[HISS] bixbyite Y2O3, Zr_Y, on the Y site with 6 O neighbours at a mean 2.28 Å, net spin 1 μB at charge 0 and 0 μB at charge -1, in a metastable form at charge 0 (remark: such values missed their lab check): energy released on relaxing charge state 0 from the equilibrium geometry of charge state -1 to its own = 1.23 eV, SHR in charge state 0, from the geometry of charge state -1 = 34, effective phonon frequency ħΩ for charge state 0 in the 0/-1 configuration coordinate diagram = 31 meV, energy released on relaxing charge state -1 from the equilibrium geometry of charge state 0 to its own = 1.03 eV, SHR in charge state -1, from the geometry of charge state 0 = 31, effective phonon frequency ħΩ for charge state -1 in the 0/-1 configuration coordinate diagram = 27 meV
[DFT-r2SCAN] amorphous In-Zn oxide (In:Zn = 5:1), In atom (bonded to 6 O; to 7 O without the defect; 3.42 Å from the defect) at an O vacancy holding one H (charge +1; as H on metal; the missing O was bonded to 3 In and 1 Zn; nearest metals In at 1.8 Å, In at 2.0 Å, Zn at 2.2 Å, In at 2.4 Å and In at 3.4 Å) (remark: such values missed their lab check, which had only other elements; a learned potential made the glass; includes a lasting rearrangement of the glass): ¹¹⁵In NMR quadrupolar coupling parameter C_Q = -143 MHz, electric-field-gradient (EFG) asymmetry η = 0.75
[rev-vdW-DF2 on r²SCAN+rVV10 geometries] amorphous Ta2O5, reaction Ta-O + HBr → Ta-Br + H-O of one molecule with one Ta-O bond, mean over 3 typical bonds (remark: the same calculation in r2SCAN+rVV10 missed its lab check on reaction energies; a learned potential made the glass; the search is unsure in glasses with a metal; many such bonds gave no path; at some sites the attacked bond doesn't fully break; at some sites the search may have missed a lower form; at some sites it includes a lasting rearrangement of the glass): energy of the product minus that of the free molecule plus the empty glass = 1.73 eV
[DFT-HSE06] fully strained Si0.5Ge0.5 epilayer on (001)-oriented silicon, Ge atom (bonded to 1 Si at 2.40 Å and 2 Ge at 2.44 to 2.58 Å; 2.1 Å from the defect's centre; 6.3 Å into the Si0.5Ge0.5 from the interface) at a Si vacancy (charge 0; 4.9 Å into the Si0.5Ge0.5 from the interface) in a stack (remark: one small model of the interface): ground-state intrinsic atomic orbital charge q_IAO of Ge = -0.05 e
[DD-PBE0 on HSE06 geometries] C [Fd-3m, no. 227], Se_C, charge +1, spin 1/2, about Cs symmetry, nucleus: C with 3 C at 1.50 to 1.53 Å and 1 Se at 1.79 Å, 1.79 Å from the atom with the most spin: isotropic ¹³C hyperfine coupling constant = 65.8 MHz, dipolar ¹³C hyperfine coupling constant T (A∥ = a_iso + 2T) = 11.9 MHz, local spin population from Voronoi analysis = 0.103 electrons
[HSE06 on r²SCAN geometries] Ga2O3 (amorphous), O atom (bonded to 3 Ga; 3.37 Å from the defect) at an O vacancy with one H 2.1 Å away (charge -1; as H on metal; the missing O was bonded to 3 Ga; the metals nearest to the vacant site are Ga at 1.4 Å, Ga at 1.6 Å, Ga at 2.2 Å, Ga at 3.2 Å and Ga at 3.6 Å) (remark: such values missed their lab check; a learned potential made the glass; metals trap two of the electrons): ¹⁷O NMR quadrupolar coupling parameter C_Q = 6.36 MHz
[scalar-relativistic LDA] an isolated pair of neutral Hf and Tl atoms, lowest electronic state found, head-on collision, by centre-of-mass energy (remark: not checked against measurements; lacks spin-orbit coupling, which matters here): r_min(E = 1 eV) = 2.111 Å, r_min(E = 3 eV) = 2.004 Å, r_min(E = 10 eV) = 1.801 Å, r_min(E = 30 eV) = 1.558 Å, r_min(E = 100 eV) = 1.265 Å
[DD-PBE0 on HSE06 geometries] MgO [Fm-3m], B on Mg's site next to a vacancy of O, charge 0, spin 1/2, about Cs symmetry, nucleus: Mg with 5 O at 2.04 to 2.11 Å, 3.9 Å from the atom with the most spin: ²⁵Mg quadrupolar coupling constant CQ = 2.34 MHz, local spin population from Voronoi analysis = 0.113 electrons
[r²SCAN with a full core hole] amorphous InGaZnO_x (In/Ga/Zn molar ratio 3/1/2), O atom (of a hydroxyl; neighbours In at 2.14 Å (which has 6 O), In at 2.31 Å (6 O), In at 2.46 Å (6 O); H at 0.977 Å; 0.98 Å from the defect) at interstitial H (charge +1; as a hydroxyl; nearest metals In at 2.6 Å, In at 2.7 Å, In at 2.8 Å, Ga at 2.8 Å and In at 2.9 Å), 1 eV broadening, energy scale calibrated to ZnO's measured peak (remark: such values missed their lab check; a learned potential made the glass): rising-edge energy at 0.25 Mb in the O K-edge absorption spectrum = 533.28 eV, centroid energy of the O K-edge absorption spectrum between 528 and 548 eV = 539.01 eV, O K-edge NEXAFS peak position (1st of 2) = 536.0 eV, energy of the 2nd of 2 peaks in the O K-edge XANES = 539.3 eV
[r²SCAN with a full core hole] amorphous In-Zn mixed oxide with a molar In-to-Zn ratio of 1:2, O atom (neighbours Zn at 1.95 Å (which has 4 O), In at 2.09 Å (6 O), Zn at 2.18 Å (5 O), In at 2.19 Å (5 O)), defect-free, quenched sample 4, 1 eV broadening, energy scale calibrated to ZnO's measured peak (remark: not checked against measurements; a learned potential made the glass): oxygen K-edge photoabsorption cross section at peak 1 of 2 = 0.86 Mb, σ_peak (O K-edge, 2nd of 2 peaks) = 0.83 Mb
[DFT-r2SCAN] H_O-doped rutile-type GeO2 (P42/mnm) at 2.08% O-site occupancy (1.5×10^21 cm^-3), periodic array of neutral dopants, at the undoped r2SCAN lattice, no spin-orbit coupling (remark: not checked against measurements): rigid-band EF − E_CBM of the pure host at equal electron concentration = 1.286 eV, D(EF) for rigid bands of the pure host at matched electron density = 2.3e+21 per eV per cm³
[HISS] m-HfO2, Sc_Hf-V_O pair, on the O site with 3 Hf neighbours at a mean 2.08 Å, net spin 1 μB at charge 0 and 0 μB at charge -1, in a metastable form at charge -1 (remark: such values missed their lab check): Eem for electron capture at q = 0 (vertical, if radiative) = 0.31 eV, vertical defect-to-conduction-band transition energy, initial charge -1 = 2.39 eV
[LAK on r²SCAN geometries] amorphous InGaZnO_x (In/Ga/Zn molar ratio 3/2/1), Zn atom (bonded to 5 O at 1.91 to 2.22 Å), defect-free, quenched sample 5 (remark: such values missed their lab check; a learned potential made the glass): QCC C_Q for Zn-67 = -14.2 MHz
[DFT-r2SCAN] amorphous In-Ga oxide (In:Ga = 1:5), H atom (neighbours Ga at 1.62 Å (which has 3 O), In at 2.02 Å (4 O); nearest O at 2.61 and 2.65 Å) at interstitial H (charge -1; as H on metal; nearest metals Ga at 1.6 Å, In at 2.0 Å, In at 3.3 Å, Ga at 3.4 Å and Ga at 3.5 Å) (remark: such values missed their lab check, which had only other elements; a learned potential made the glass; usually not the lowest form at this charge): electric quadrupole coupling constant C_Q of the ²H nucleus = 0.072 MHz, electric-field-gradient (EFG) asymmetry η = 0.29
[RPBE ΔSCF on r²SCAN+rVV10 geometries] (2×2)-O/Ru(0001) (0.25 ML, hcp hollow), W atom (bonded to O and 4 Cl, and to O of the surface) of intact adsorbed WOCl4, coverage 0.99 per nm² (remark: not checked against measurements; at best metastable, as a reacted form is lower; less sure for a transition metal in a compound): work-function-corrected W 4f7/2 binding-energy shift (φ of the adsorbate-free surface added) relative to W coordinated by O and 4 Cl in the free WOCl4 molecule = -4.22 eV
[LAK on r²SCAN geometries] amorphous InGaZnO_x (In/Ga/Zn molar ratio 1/3/2), O atom (bonded to 1 In and 2 Ga; 3.93 Å from the defect) at an O vacancy (charge 0; the missing O was bonded to 1 In, 2 Ga and 1 Zn; nearest metals In at 1.6 Å, Ga at 2.0 Å, Zn at 2.1 Å, Ga at 2.2 Å and Zn at 3.6 Å) (remark: such values missed their lab check; a learned potential made the glass): ¹⁷O NMR quadrupolar coupling parameter C_Q = 4.99 MHz